First-principles data

| Crystal | Space group | System | Method | Remark | Result |
|---|---|---|---|---|---|
| FeCo2Ni | Pmm2, orthorhombic | - | EAM (force field) | - | GH 56.28 GPa; Young's modulus (Voigt–Reuss–Hill average) 151.5 GPa; νH 0.346; aggregate compressional wave velocity VP 5.257 km s⁻¹; vt (polycrystal) 2.551 km s⁻¹; Debye temperature (elastic) 382.0 K |
| Cr3MoN2 | Imm2, orthorhombic | at the lattice parameters of Ti3MoN2 | PBEsol | doubtful | electronic DOS in a window of about ±0.2 eV centered on the Fermi energy 0.843 states/eV per atom |
| Ga3InSb4 | R3m | - | WC | - | average volume per atom 30.6 Å³ per atom |
| ordered Au2Ge0.5Si0.5Sb2 | Amm2, orthorhombic | at the lattice parameters of Au4PbSiSb4 | PBE | doubtful | electronic DOS in a window of about ±0.2 eV centered on the Fermi energy 0.479 states/eV per atom |